{"formula": "Al4SeS3Cl4", "sg": "P3m1", "xc": "rev-vdW-DF2", "volume per atom [Å^3/atom]": 24}
{"formula": "Mg2Ga5", "sg": "I4/mmm", "case": "neutral Ga vacancy (8-fold site), 28-atom cell", "xc": "r²SCAN+SOC", "N(E) within ~0.4 eV of E_F [states/eV per atom]": 0.287}